{"formula": "reconstructed fluorinated monoclinic HfO2(-111) surface bearing F, after replacement of 4.6 O atoms per nm² with 2 F each", "case": "removal of one surface atom as HfF4(g), 1.31 nm² cell", "xc": "rev-vdW-DF2//r²SCAN+rVV10", "remark": "not checked against measurements; a rebuilt layer, which a real surface needn't reach; an upper bound", "removal energy (at the easiest site found, with any ligands taken from the surface) [eV]": 2.34}
{"formula": "HCl-modified α-Al2O3(0001) (5.1 molecules/nm² adsorbed on the bare surface)", "case": "removal of one surface atom as AlCl3(g), 1.37 nm² cell", "xc": "HSE06//r²SCAN+rVV10", "remark": "not checked against measurements; an upper bound", "removal energy (at the easiest site found, with any ligands taken from the surface) [eV]": 5.22}
{"formula": "Si0.5Ge0.5(100)-(2×1), with one H on each dimer atom, after adsorbing 19.6 O per nm²", "case": "removal of one surface atom as GeO(g), 1.23 nm² cell", "xc": "rev-vdW-DF2//r²SCAN+rVV10", "remark": "not checked against measurements; a rebuilt layer, which a real surface needn't reach; an upper bound; one random arrangement of the alloy", "removal energy (at the easiest site found, with any ligands taken from the surface) [eV]": 2.02}
{"formula": "initially clean bixbyite In2O3(111) with 6.8 O atoms per nm² each replaced by 2 Br", "case": "removal of one surface atom as InBr3(g), 1.78 nm² cell", "xc": "rev-vdW-DF2//r²SCAN+rVV10", "remark": "not checked against measurements; a rebuilt layer, which a real surface needn't reach; an upper bound", "removal energy (at the easiest site found, with any ligands taken from the surface) [eV]": 0.93}
{"formula": "F/Cu(111) with 6.1 F atoms nm⁻² adsorbed on the originally clean surface", "case": "removal of one surface atom as CuF(g), 0.66 nm² cell", "xc": "r²SCAN+rVV10", "remark": "not checked against measurements; an upper bound", "removal energy (at the easiest site found, with any ligands taken from the surface) [eV]": 4.51}
{"formula": "Si(111):H, one H on each top Si atom, after substituting I for 0.9 H per nm²", "case": "removal of one surface atom as SiI(g), 1.15 nm² cell", "xc": "HSE06//r²SCAN+rVV10", "remark": "not checked against measurements; an upper bound", "removal energy (at the easiest site found, with any ligands taken from the surface) [eV]": 6.31}
{"formula": "H/Al(100) with 3.1 H atoms nm⁻² adsorbed on the originally clean surface", "case": "removal of one surface atom as AlH3(g), 1.27 nm² cell", "xc": "r²SCAN+rVV10", "remark": "not checked against measurements; an upper bound", "removal energy (at the easiest site found, with any ligands taken from the surface) [eV]": 2.12}
{"formula": "GaN(0001), with OH on three in four of the top Ga atoms and H2O on the rest, after adsorbing 7.6 HCl per nm²", "case": "removal of one surface atom as GaCl3(g), 1.05 nm² cell", "xc": "RPBE//r²SCAN+rVV10", "remark": "not checked against measurements; a rebuilt layer, which a real surface needn't reach; an upper bound; the polar slab has an unscreened field; the starting surface has a lower form", "removal energy (at the easiest site found, with any ligands taken from the surface) [eV]": 0.61}
{"formula": "ML-MoS2 with a substitutional F density of 5.7 nm⁻² on S sites", "case": "removal of one surface atom as SF4(g), 1.40 nm² cell", "xc": "RPBE//r²SCAN+rVV10", "remark": "not checked against measurements; a rebuilt layer, which a real surface needn't reach; an upper bound", "removal energy (at the easiest site found, with any ligands taken from the surface) [eV]": 10.24}
{"formula": "initially clean, siloxane-terminated α-quartz SiO2(0001) with 3.5 O/nm² replaced by F (2 F per O)", "case": "removal of one surface atom as SiF4(g), 1.44 nm² cell", "xc": "RPBE//r²SCAN+rVV10", "remark": "not checked against measurements; a rebuilt layer, which a real surface needn't reach; an upper bound", "removal energy (at the easiest site found, with any ligands taken from the surface) [eV]": 6.54}
{"formula": "adsorbate-free Pt(110)", "case": "removal of one surface atom as Pt(g), 0.87 nm² cell", "xc": "r²SCAN+rVV10", "remark": "not checked against measurements; an upper bound; its electronic state is in doubt; r2SCAN+rVV10's magnetism here may be an artefact", "removal energy (at the easiest site found, with any ligands taken from the surface) [eV]": 6.12}
{"formula": "initially bare NiSi(010), in the setting Pnma, whose b is the shortest axis, after adsorbing 21.3 H per nm²", "case": "removal of one surface atom as Ni(g), 1.13 nm² cell", "xc": "rev-vdW-DF2//r²SCAN+rVV10", "remark": "not checked against measurements; a rebuilt layer, which a real surface needn't reach; an upper bound; the starting surface has a lower form", "removal energy (at the easiest site found, with any ligands taken from the surface) [eV]": 5.86}
{"formula": "surface formed by adsorbing HF on bare GaAs(110) at an areal density of 8.9 nm⁻²", "case": "removal of one surface atom as GaF3(g), 1.35 nm² cell", "xc": "r²SCAN+rVV10", "remark": "not checked against measurements; an upper bound", "removal energy (at the easiest site found, with any ligands taken from the surface) [eV]": 4.12}
{"formula": "AlN(10-10), with one NH2 on each top Al and one H on each top N, after adsorbing 4.3 HCl per nm²", "case": "removal of one surface atom as AlCl3(g), 0.93 nm² cell", "xc": "r²SCAN+rVV10", "remark": "not checked against measurements; an upper bound", "removal energy (at the easiest site found, with any ligands taken from the surface) [eV]": 4.60}
{"formula": "F/Ru(0001) with 4.0 F atoms nm⁻² adsorbed on the originally clean surface", "case": "removal of one surface atom as Ru(g), 0.76 nm² cell", "xc": "RPBE//r²SCAN+rVV10", "remark": "not checked against measurements; an upper bound", "removal energy (at the easiest site found, with any ligands taken from the surface) [eV]": 6.80}
{"formula": "a-InGaZnO4 with surface OH (rearranged structure) after OH → Br exchange at 3.4 sites/nm²", "case": "removal of one surface atom as ZnBr2(g), 1.16 nm² cell", "xc": "r²SCAN+rVV10", "remark": "not checked against measurements; a rebuilt layer, which a real surface needn't reach; an upper bound; one patch of a glass that a learned potential made", "removal energy (at the easiest site found, with any ligands taken from the surface) [eV]": 4.11}
{"formula": "initially clean rutile TiO2(110) with 3.5 adsorbed HF molecules per nm²", "case": "removal of one surface atom as H2O(g), 1.15 nm² cell", "xc": "r²SCAN+rVV10", "remark": "not checked against measurements; a rebuilt layer, which a real surface needn't reach; an upper bound; sensitive to the slab's thickness", "removal energy (at the easiest site found, with any ligands taken from the surface) [eV]": 1.26}
{"formula": "initially bare wurtzite-structure ZnO(10-10) in which each of 8.9 O per nm² has been replaced by 2 F", "case": "removal of one surface atom as ZnF2(g), 1.34 nm² cell", "xc": "RPBE//r²SCAN+rVV10", "remark": "not checked against measurements; an upper bound", "removal energy (at the easiest site found, with any ligands taken from the surface) [eV]": 2.16}
{"formula": "clean p(2×2)-reconstructed Ge(100) surface with asymmetric (buckled) dimers after uptake of 6.3 F atoms/nm²", "case": "removal of one surface atom as GeF(g), 1.28 nm² cell", "xc": "rev-vdW-DF2//r²SCAN+rVV10", "remark": "not checked against measurements; an upper bound", "removal energy (at the easiest site found, with any ligands taken from the surface) [eV]": 3.48}
{"formula": "initially bare TiN(100), after adsorbing 11.2 H per nm²", "case": "removal of one surface atom as TiH(g), 0.71 nm² cell", "xc": "RPBE//r²SCAN+rVV10", "remark": "not checked against measurements; a rebuilt layer, which a real surface needn't reach; an upper bound", "removal energy (at the easiest site found, with any ligands taken from the surface) [eV]": 6.64}
{"formula": "InP(110) surface carrying 2.7 adsorbed fluorine atoms per nm², with no adsorbates beforehand", "case": "removal of one surface atom as PF3(g), 1.47 nm² cell", "xc": "HSE06//r²SCAN+rVV10", "remark": "not checked against measurements; a rebuilt layer, which a real surface needn't reach; an upper bound", "removal energy (at the easiest site found, with any ligands taken from the surface) [eV]": 1.26}
{"formula": "F/W(110) with 10.6 F atoms nm⁻² adsorbed on the originally clean surface", "case": "removal of one surface atom as WF4(g), 0.85 nm² cell", "xc": "RPBE//r²SCAN+rVV10", "remark": "not checked against measurements; an upper bound", "removal energy (at the easiest site found, with any ligands taken from the surface) [eV]": 4.80}
{"formula": "4H-SiC(0001), with one H on each top Si atom, after adsorbing 6.1 H per nm²", "case": "removal of one surface atom as SiH2(g), 0.98 nm² cell", "xc": "r²SCAN+rVV10", "remark": "not checked against measurements; a rebuilt layer, which a real surface needn't reach; an upper bound; on the hexagonally stacked one of this polytype's two terraces", "removal energy (at the easiest site found, with any ligands taken from the surface) [eV]": 4.22}
{"formula": "m-ZrO2(-111), initially bare, θ(HBr) = 6.8 nm⁻²", "case": "removal of one surface atom as ZrBr4(g), 1.33 nm² cell", "xc": "rev-vdW-DF2//r²SCAN+rVV10", "remark": "not checked against measurements; a rebuilt layer, which a real surface needn't reach; an upper bound", "removal energy (at the easiest site found, with any ligands taken from the surface) [eV]": 3.86}
{"formula": "fluorinated rutile SnO2(110), with 4.7 terminal F and 4.7 bridging F per nm², after adsorbing 4.7 HF per nm²", "case": "removal of one surface atom as H2O(g), 1.29 nm² cell", "xc": "HSE06//r²SCAN+rVV10", "remark": "not checked against measurements; a rebuilt layer, which a real surface needn't reach; an upper bound; sensitive to the slab's thickness", "removal energy (at the easiest site found, with any ligands taken from the surface) [eV]": 0.91}
{"formula": "F/Mo(100) with 30.3 F atoms nm⁻² adsorbed on the originally clean surface", "case": "removal of one surface atom as MoF6(g), 0.79 nm² cell", "xc": "rev-vdW-DF2//r²SCAN+rVV10", "remark": "not checked against measurements; a rebuilt layer, which a real surface needn't reach; an upper bound; its electronic state is in doubt; r2SCAN+rVV10's magnetism here may be an artefact", "removal energy (at the easiest site found, with any ligands taken from the surface) [eV]": 1.88}